We ran r²SCAN with HSE06 band edges on N substituting for O in Cu2SrO2 (I41/amd) (in the growth that favours it most) (remark: further charges may be stable) and found that its E_form (EF at midgap) is 3.08 eV.

When the NiBa2TeO6 (10-14) surface (R-3m) (half a layer of Ba termination above O, from the bulk band edges) is calculated with HSE06, the conduction band minimum below the vacuum level is 1.01 eV.

We ran r2SCAN on a neutral Pd vacancy in PdAs2 (Pa-3) (Pd-rich) (remark: ends as As on Pd's site beside a vacancy of As) and found that its formation energy E_f is 3.10 eV.

When O vacancy in GaAl3O6 (R-3) (site 18f at 0.0 0.31 0.13) is calculated with DD-RSH-CAM (remark: further charges may be stable), the trap level Et − Ev (2+/1+) is 4.89 eV, the trap depth Ec − Et (2+/1+) is 3.83 eV, the trap level Et − Ev (1+/0) is 5.30 eV and the donor ionization energy (1+/0) is 3.42 eV.

We ran r2SCAN on the Al8Cu4Y (101) surface (I4/mmm) (Al termination above YCu2Al2) and found that its work function is 4.08 eV.

We ran r2SCAN on the (11-1) surface of TiGe2O6 (C2/c) (ending in O over Ge) and found that its displacement of surface oxygen atoms away from the middle of the slab is -0.12 Å.

We ran HSE06 on substitutional Zn neighboring a Cr interstitial in c-Si (remark: shallow levels aren't counted) and found that its most positive stable net charge is 1 e and its minimum stable defect charge q is -1 e.

When a dilute Zn solute in C49 TiSi2 (Cmcm) is calculated with r2SCAN (remark: it replaces Si; with a chemical potential of -0.05 eV for the replaced atom), the solution energy referenced to the solute's elemental chemical potential is 0.01 eV.

We ran r²SCAN+rVV10 with HSE06 band edges on antisite Zn on the Sn sublattice in chalcopyrite-type SnZnSb2 (in the growth that favours it most) (remark: further charges may be stable) and found that its E_form at the VBM (q = 0) is 0.67 eV, its E_form at the VBM (q = -1) is 0.69 eV and its E_form at the VBM (q = -2) is 0.76 eV.

We ran r²SCAN with HSE06 band edges on a S monovacancy in rock salt CdS (remark: further charges may be stable) and found that its trap level Et − Ev (2+/1+) is 1.22 eV, its trap depth Ec − Et (2+/1+) is 0.02 eV, its trap level Et − Ev (1+/0) is 1.23 eV and its donor ionization energy (1+/0) is 0.00 eV.

We ran HSE06 on O vacancy in Sr2NdTaO6 (P21/c) (site 4e at 0.18 0.04 0.27) (remark: further charges may be stable; 4f levels left out) and found that its trap level Et − Ev (2+/1+) is 3.60 eV, its trap depth Ec − Et (2+/1+) is 1.67 eV, its trap level Et − Ev (1+/0) is 4.40 eV and its donor ionization energy (1+/0) is 0.88 eV.

When Rb vacancy in RbGaCr2O8 (C2/m) is calculated with r²SCAN with HSE06 band edges, the no. of unpaired electrons for defect charge +2 is 1, the no. of unpaired electrons for defect charge +1 is 0.00, the no. of unpaired electrons for defect charge 0 is 1 and the no. of unpaired electrons for defect charge -1 is 0.00.

We ran r2SCAN on the SnAuY (0001) surface (P63mc) (Sn termination above Au) and found that its work function is 4.28 eV.

When a S monovacancy in PdBaS2 (Cmcm) is calculated with r²SCAN+rVV10 with HSE06 band edges (remark: further charges may be stable), the no. of unpaired electrons for defect charge +1 is 1 and the no. of unpaired electrons for defect charge 0 is 0.00.

We ran r²SCAN with HSE06 band edges on N substituting for O in two-layer pseudowollastonite (CaSiO3) (site 8f at 0.11 0.31 0.75) (remark: further charges may be stable) and found that its no. of unpaired electrons for defect charge 0 is 1 and its no. of unpaired electrons for defect charge -1 is 0.00.

When the V3AgO8 (001) surface (P21/m) (O termination above V, from the bulk band edges) is calculated with r2SCAN, the conduction band minimum below the vacuum level is 6.81 eV.

We ran r²SCAN with HSE06 band edges on Be substituting for B in GaAg2BS4 (I-4) and found that its acceptor ionization energy (0/1-) is 0.14 eV and its trap depth Ec − Et (0/1-) is 2.68 eV.

When Dy on Zr's site in ZrO2 (Pca21) is calculated with r²SCAN with HSE06 band edges, the ZPL (e⁻ capture at q = 0) is 4.76 eV, the relaxation energy for electron capture in charge state 0 is 1.08 eV, the average vibrational quantum for electron capture by a centre of charge 0 is 55 meV, the Huang–Rhys factor (lower bound) for electron capture in the 0 charge state is 19.7, the configuration-coordinate crossing-point barrier for electron capture by the 0 charge state is 3.16 eV and the PL band maximum ħω_max for radiative capture of a CBM electron in charge state 0 is 3.69 eV.

When the DyLiP4O12 (20-1) surface (C2/c) (O termination above O and P, from the bulk band edges) is calculated with r2SCAN (remark: 4f levels left out), the IP is 10.23 eV.

When the random-alloy phase of WTe1.767Se0.233 (P63/mmc) is calculated with r²SCAN+rVV10, the average volume per atom is 25.2 Å³ per atom.

We ran r²SCAN+U on the brownmillerite GaMnSr2O5 (110) surface (half a layer of Mn termination above SrO, from the bulk band edges) and found that its IP is 4.46 eV.

We ran r²SCAN with HSE06 band edges on Si substituting for P in CdP4 (P21/c) (site 4e at 0.4 0.6 0.1, in the growth that favours it most) and found that its E_form at the VBM (q = 0) is 0.94 eV and its E_form at the VBM (q = -1) is 0.95 eV.

When Br substituting for S in Al2BiS4 (P4/nnc) is calculated with r²SCAN with HSE06 band edges, the FWHM at 300 K of the luminescence from hole capture by a centre of charge 0 is 0.52 eV.

We ran r²SCAN with HSE06 band edges on Si substituting for B in BaGaBO3F2 (P63/m) (in the growth that favours it most) and found that its E_form at the VBM (q = +1) is -3.00 eV and its E_form at the VBM (q = -1) is 9.08 eV.

When Al2GdSi2 (P-3m1) is calculated with r2SCAN, the Gd magnetic moment is 7.10 Bohr magnetons.

When antisite Hf on the Ba sublattice in HfBaN2 (P4/nmm) is calculated with r²SCAN with HSE06 band edges (remark: further charges may be stable), the no. of unpaired electrons for defect charge +2 is 0.00 and the no. of unpaired electrons for defect charge +1 is 1.

We ran HSE06 on the (01-12) surface of AgSn2(PO4)3 (R-3c) (ending in half a plane of AgO2 over PO2, from the bulk band edges) and found that its conduction band minimum below the vacuum level is 4.46 eV.

We ran r²SCAN with HSE06 band edges on interstitial K in SnK4O4 (P-1) (in the growth that favours it most) and found that its E_form at the VBM (q = +1) is -2.47 eV and its E_form at the VBM (q = 0) is 1.42 eV.

When the random-alloy phase of Sr0.375Ca0.625V3O7 (Pnma) is calculated with HSE06, the computed E_gap is 3.81 eV.

When a random alloy of La0.875Y0.125VO4 (I41/amd) is calculated with r2SCAN, the average La–O nearest-neighbor distance is 2.51 Å and the average Y–O nearest-neighbor distance is 2.41 Å.

We ran r2SCAN on the ZnSc3O (110) surface (Pm-3m) (half a layer of Sc termination above ScZnO) and found that its displacement of surface scandium atoms away from the middle of the slab is -0.35 Å.

When a Cd monovacancy in ZnCd2Se3 (Imm2) (in the growth that favours it most) is calculated with r²SCAN+rVV10 with HSE06 band edges, the E_form at the VBM (q = +3) is 2.02 eV, the E_form at the VBM (q = +2) is 1.77 eV, the E_form at the VBM (q = 0) is 2.37 eV, the E_form at the VBM (q = -1) is 2.46 eV and the E_form at the VBM (q = -2) is 3.33 eV.